DFT results

Q: What does LDA give for CaSe3Sn2 in P-3m1?
A: The optical absorption threshold at 10 per micron is 1.619 eV, the reflectance at 589 nm is 47.16 %, the refractive index n (λ = 589 nm) is 5.142, the extinction coefficient k at 589 nm is 1.095, the refractive index n (λ = 193 nm) is 0.930 and the extinction coefficient k at 193 nm is 1.697.

Task: estimate the TASK result for AlGa4In3N8 in Pm.
Answer: optical absorption threshold at 10 per micron 3.596 eV, reflectance at 589 nm 17.75 %, refractive index n (λ = 589 nm) 2.443, extinction coefficient k at 589 nm 0.162, refractive index n (λ = 193 nm) 2.427 and extinction coefficient k at 193 nm 0.963

As measured, unstrained CuInS2 (chalcopyrite, I-42d) has a refractive index of 2.6.
Q: What does evGW0@r2SCAN give for CuAu-ordered CuInS2 in P-4m2 (-1.6% biaxial strain in the (001) plane)?
A: The optical absorption threshold at 10 per micron is 2.153 eV, the reflectance at 589 nm is 25.37 %, the refractive index n (λ = 589 nm) is 2.960, the extinction coefficient k at 589 nm is 0.428, the refractive index n (λ = 193 nm) is 2.587 and the extinction coefficient k at 193 nm is 1.706.

Task: estimate the r²SCAN result for Ca3PSb in Pmmn (same cell size and shape as Sr3PSb).
Answer: optical absorption threshold at 10 per micron 1.862 eV, reflectance at 589 nm 35.67 %, refractive index n (λ = 589 nm) 3.779, extinction coefficient k at 589 nm 0.812, refractive index n (λ = 193 nm) 0.957 and extinction coefficient k at 193 nm 1.734

Q: What does HSE06 give for Ir8Te5S7 in P1 (+1.2% biaxial strain in the (001) plane)?
A: The optical absorption threshold at 10 per micron is 1.306 eV, the reflectance at 589 nm is 48.01 %, the refractive index n (λ = 589 nm) is 4.891, the extinction coefficient k at 589 nm is 1.710, the refractive index n (λ = 193 nm) is 1.998 and the extinction coefficient k at 193 nm is 2.201.

Task: estimate the HSE06 result for GeLi8O8Sn in Amm2 (+4.5% [010]/[001] shear strain).
Answer: optical absorption threshold at 10 per micron 5.508 eV, reflectance at 589 nm 6.646 %, refractive index n (λ = 589 nm) 1.695, extinction coefficient k at 589 nm 0.000, refractive index n (λ = 193 nm) 1.917 and extinction coefficient k at 193 nm 0.381

Q: What does r²SCAN give for HgPbTe4Zn2 in P3m1?
A: The optical absorption threshold at 10 per micron is 1.550 eV, the reflectance at 589 nm is 30.02 %, the refractive index n (λ = 589 nm) is 3.332, the extinction coefficient k at 589 nm is 0.528, the refractive index n (λ = 193 nm) is 1.352 and the extinction coefficient k at 193 nm is 2.176.

Task: estimate the DD-r2SCANH result for AgNbO6W in P-421m.
Answer: optical absorption threshold at 10 per micron 4.496 eV, reflectance at 589 nm 15.51 %, refractive index n (λ = 589 nm) 2.300, extinction coefficient k at 589 nm 0.000, refractive index n (λ = 193 nm) 2.214 and extinction coefficient k at 193 nm 1.249

Q: What does OFR2 give for F2O3Te2 in P-1?
A: The optical absorption threshold at 10 per micron is 3.751 eV, the reflectance at 589 nm is 15.36 %, the refractive index n (λ = 589 nm) is 2.289, the extinction coefficient k at 589 nm is 0.000, the refractive index n (λ = 193 nm) is 2.117 and the extinction coefficient k at 193 nm is 1.190.

Task: estimate the r²SCAN result for GeO4Ti in C2/m.
Answer: optical absorption threshold at 10 per micron 3.681 eV, reflectance at 589 nm 15.70 %, refractive index n (λ = 589 nm) 2.312, extinction coefficient k at 589 nm 0.000, refractive index n (λ = 193 nm) 2.216 and extinction coefficient k at 193 nm 0.820

Q: What does PBEsol give for O3-NaO2Sc (+4.5% [0001]/[1-100] shear strain)?
A: The optical absorption threshold at 10 per micron is 4.699 eV, the reflectance at 589 nm is 12.37 %, the refractive index n (λ = 589 nm) is 2.085, the extinction coefficient k at 589 nm is 0.000, the refractive index n (λ = 193 nm) is 2.340 and the extinction coefficient k at 193 nm is 0.889.

Q: What does HSE06 give for HfZrSi2C4 in P3m1 (+3% biaxial strain in the (0001) plane)?
A: The optical absorption threshold at 10 per micron is 1.790 eV, the reflectance at 589 nm is 36.87 %, the refractive index n (λ = 589 nm) is 3.494, the extinction coefficient k at 589 nm is 1.394, the refractive index n (λ = 193 nm) is 2.719 and the extinction coefficient k at 193 nm is 2.309.

Task: estimate the r²SCAN result for Ca4HfPtO8 in P2/m.
Answer: optical absorption threshold at 10 per micron 3.708 eV, reflectance at 589 nm 14.33 %, refractive index n (λ = 589 nm) 2.218, extinction coefficient k at 589 nm 0.029 and refractive index n (λ = 193 nm) 2.152

Task: estimate the GW (G0W0@r2SCAN) result for Br6RbV in F-43m (same cell size and shape as CsVBr6).
Answer: optical absorption threshold at 10 per micron 2.706 eV, reflectance at 589 nm 17.62 %, refractive index n (λ = 589 nm) 2.447, extinction coefficient k at 589 nm 0.000, refractive index n (λ = 193 nm) 2.229 and extinction coefficient k at 193 nm 0.474

Q: What does r²SCAN give for barium indium oxide in C2/m?
A: The optical absorption threshold at 10 per micron is 3.598 eV, the reflectance at 589 nm is 13.23 %, the refractive index n (λ = 589 nm) is 2.143, the extinction coefficient k at 589 nm is 0.001, the refractive index n (λ = 193 nm) is 2.102 and the extinction coefficient k at 193 nm is 0.730.

Q: What does r²SCAN give for Mg2S2SeTeZn2 in Pm (same cell size and shape as Mg2Cd2S2TeSe)?
A: The optical absorption threshold at 10 per micron is 3.422 eV, the reflectance at 589 nm is 19.30 %, the refractive index n (λ = 589 nm) is 2.565, the extinction coefficient k at 589 nm is 0.069, the refractive index n (λ = 193 nm) is 2.093 and the extinction coefficient k at 193 nm is 1.732.